Calculated properties

1. Li2EuGeS4 (space group I-42m, no. 121), +0.75% biaxial strain in the (100) plane: PET-OMat-S (machine-learned potential) energy relative to the unstrained cell 0.578 meV/atom, mean in-plane stress, positive in tension 0.578 GPa
2. Ru2TaVO8 (space group Imm2, no. 44), +1.2% biaxial strain in the (010) plane: r2SCAN longest distance from V to its first shell of neighbours 2.070 Å, strain normal to the (010) plane -0.669 %
3. NbWCo4 (space group F-43m): MACE-MPA-0 (machine-learned potential) shear modulus (Hill average) 85.70 GPa, Young's modulus (Hill average) 229.6 GPa, elastic constant C11 345.2 GPa, elastic constant C12 185.7 GPa, elastic constant C44 89.88 GPa, Poisson's ratio (Hill average) 0.340
4. MnSn2 (manganese distannide) (space group I4/mcm, no. 140), +2.4% biaxial strain in the (110) plane: PBEsol net magnetic moment 0.74 μB per atom
5. Rb2TiBr5 (space group P4/mmm, no. 123): r2SCAN formation energy -1.84 eV per atom
6. Tl2SnH5F (space group I4mm): PBEsol volume 15.3 Å³ per atom
7. BaAg2ZnPb (space group Imm2, no. 44): WC (remark: doubtful: it includes the strain energy of another functional's geometry) formation energy -0.23 eV per atom
8. Cs2CuMnI5Cl (space group Fmm2, no. 42), spins parallel: PBEsol largest spin moment on one atom 3.557 μB
9. GaNbO4 (space group C2/m): HSE06 calculated band gap 5.13 eV
10. Sc6SnGeSe4 (space group C2/m, no. 12): HSEsol density of states within about 0.4 eV of the Fermi level 0.342 states/eV per atom
11. FeCo2Ni9 (space group P4/mmm, no. 123), at 8 GPa: LDA density of states within about 0.4 eV of the Fermi level 1.232 states/eV per atom, spin polarisation near the Fermi level -62.23 %, largest spin moment on one atom 2.644 μB, magnetocrystalline anisotropy (positive for an easy axis) -0.018 meV/atom, magnetocrystalline anisotropy per volume (positive for an easy axis) -0.298 MJ/m³, orbital moment of the most magnetic element 0.056 μB
12. Zr3O (space group R-3c), +3% biaxial strain in the (11-20) plane, other dimensions held: vdW-DF2 density of states within about 0.2 eV of the Fermi level 0.535 states/eV per atom, energy relative to the unstrained cell 26.77 meV/atom, mean in-plane stress, positive in tension 7.051 GPa
13. CdTiTeO6 (space group P312, no. 149): r2SCAN lattice constant a 5.167 Å, lattice constant c 4.812 Å, density 5.729 g/cm³, mean distance to the nearest neighbour 1.976 Å
14. AlSc2CSn (space group P4/mmm, no. 123): vdW-DF density of states within about 0.2 eV of the Fermi level 0.501 states/eV per atom
15. Ti3Mo (space group Immm, no. 71): LAK density of states within about 0.2 eV of the Fermi level 1.124 states/eV per atom, mean Fermi velocity 2.854 10⁵ m/s
16. LaCdPS (space group R-3m, no. 166): BEEF-vdW bulk modulus 55 GPa
17. Ca2MoRuO6 (space group C2/m, no. 12): mBEEF volume 11.3 Å³ per atom
18. BaIrO2 (space group Cmcm, no. 63), -1% biaxial strain in the (010) plane: PET-OMAD-S (machine-learned potential) energy relative to the unstrained cell 1.478 meV/atom, mean in-plane stress, positive in tension -1.478 GPa
19. In4Hf3PbTe4 (space group Pm, no. 6): rVV10 formation energy 0.04 eV per atom
20. Nb2Ru3Sn2 (space group R3m, no. 160): r2SCAN volume 17.5 Å³ per atom
21. tetragonal CHN (space group I4mm), at 1.5 GPa: vdW-DF-cx volume 11.2 Å³ per atom
22. LaFeS3 (space group Pnma, no. 62): PBEsol formation energy -1.27 eV per atom
23. Mg2Pt9Ni (space group P4/mmm, no. 123): r2SCAN lattice constant a 3.894 Å, lattice constant c 11.72 Å, density 17.40 g/cm³, mean distance to the nearest neighbour 2.736 Å
24. Au4CoSn2S7 (space group C2): mBEEF (remark: not the ground state; doubtful) mean electron effective mass 3.82 electron masses
25. CdIn4Se7 (space group C2/c, no. 15): r2SCAN (remark: doubtful) hole mass (harmonic mean over directions) 0.542 m_e
26. YGaSiGe (space group P4/mmm, no. 123): HSE06 calculated band gap 0.00 eV
27. NiAl2Cu3 (space group Pmmm, no. 47): SevenNet-l3i5 (machine-learned potential) formation energy -0.33 eV per atom
28. LiAlS2 (space group I-42d): PET-OMat-S (machine-learned potential) formation energy -1.30 eV per atom
29. C3BrN (space group P21/m), at 8 GPa: PBEsol+D3 volume 13.0 Å³ per atom
30. MgLa3Ru (space group Pm-3m): HSE06 calculated band gap 0.00 eV
31. PbSnSeTe (space group Pmm2), -1.2% biaxial strain in the (001) plane: r2SCAN longest distance from Pb to its first shell of neighbours 3.282 Å, strain normal to the (001) plane 0.933 %
32. Sc2Y2GaSb5 (space group R-3m): HSE06 calculated band gap 0.00 eV